Simulation summary

Crystal; System; Method; Remark; Free-surface segregation energy from an interstitial site in bulk CoSi (negative if bound) (solute on the CoSi fracture surface) [eV]
interstitial N at the coincidence interface of B20 CoSi(001) with two sheets of graphene; one solute per 0.77 nm² of interface, 4:15 surface-cell match, rotation angle 15°, graphene under 0.8% and -3% in-plane strain; r2SCAN+rVV10; "not checked against measurements; an idealized interface, with no sites tried inside the graphene; r2SCAN probably overstates its magnetism; may not be fully relaxed; the host has moments that may be an artifact; the interface was relaxed in a higher electronic state"; -3.15